DFT results

compound; space group; case; theory; remark; result
a free-standing (110) film of 8 cation layers cut from polar orthorhombic (Pca21) Hf0.5Zr0.5O2; -; polar axis c, Hf and Zr in alternate planes, with 4 H2O taken up on each face per 37 Å² cell; r2SCAN on r2SCAN+rVV10 geometries; the same calculation in r2SCAN+rVV10 missed its lab check; "surface energy γ (mean of both faces, relative to the crystal and free H2O at 0 K) -0.67 J/m2; [E(slab + n H2O) − E(bare slab) − n E(H2O)]/n -1.376 eV"
isolated slab with 6 metal-atom layers built from bulk P21/c ZrO2 in the (110) orientation; -; nothing adsorbed on either face; PBEsol on r2SCAN+rVV10 geometries; not checked against measurements; "surface energy γ (mean of both faces) 1.36 J/m2; energy with respect to the bulk monoclinic (P21/c) phase 545.8 meV per cation; magnitude of the vacuum potential step across the slab 0.00 eV"
rhodium silicide (Rh2Si); #62; (101)-oriented surface, outer planes as cut: Rh/Rh/Rh/Si at depths of 0.0/0.2/0.4/0.7 Å, number 2 by rising energy of 2 such terminations, which differ deeper down, axes: 5.5 × 3.9 × 7.4 Å; optB88-vdW//rev-vdW-DF2; not checked against measurements; surface energy γ (at mid-range chemical potentials) 2.75 J/m2
freestanding (001)-oriented HfO2 thin film 6 cation layers thick, cut from the ferroelectric orthorhombic Pca2_1 phase; -; polar c axis, F⁻ adsorption on the positive face and F-for-O substitution on the negative face, 1 of each per 26 Å² surface cell; r2SCAN on r2SCAN+rVV10 geometries; not checked against measurements; "surface energy γ (mean of both faces, relative to the crystal and free HF and H2O at 0 K) 1.15 J/m2; energy above the monoclinic bulk (space group P21/c), with HF and H2O referenced to the free molecules at 0 K 376.1 meV per cation; energy of the parent bulk crystal relative to the bulk monoclinic (P21/c) phase 61.7 meV per cation; difference in vacuum energy level, positively poled face minus negatively poled face -0.99 eV"
vanadium silicide (VSi2); #180; (10-11)-oriented surface, outer planes as cut: VSi/Si/Si2/Si at depths of 0.0/0.5/1.1/1.7 Å; RPBE//rev-vdW-DF2; not checked against measurements; surface energy γ (at mid-range chemical potentials) 2.04 J/m2
molybdenum silicide (MoSi2); -; (310)-oriented surface, C11b structure, unreconstructed, vicinal to (110); RPBE on rescaled PBEsol geometries; not checked against measurements; surface energy γ 2.28 J/m2
freestanding (001)-oriented brookite (Pbca) TiO2 film 6 cation layers thick; -; 1 adsorbed H2O per face per 50 Å² surface unit cell, indices based on a 9.2 × 5.4 × 5.1 Å unit cell; PBEsol on r2SCAN+rVV10 geometries; the same calculation in r2SCAN+rVV10 missed its lab check; "surface energy γ (mean of both faces, relative to the crystal and free H2O at 0 K) 0.65 J/m2; [E(slab + n H2O) − E(bare slab) − n E(H2O)]/n -1.206 eV"
freestanding 10-cation-layer (010) slab cleaved from bulk C2/m β-Ga2O3; -; -2% biaxially strained bare slab, indexed to a 12.2 × 3.0 × 5.8 Å cell; LDA on r2SCAN+rVV10 geometries; not checked against measurements; "surface energy γ (mean of both faces, relative to the equally strained crystal) 1.85 J/m2; energy relative to the bulk β (C2/m) phase without strain 387.0 meV per cation; energy of the equally strained crystal that it was cut from relative to the bulk β (C2/m) phase without strain 3.5 meV per cation; magnitude of the vacuum potential step across the slab 0.00 eV"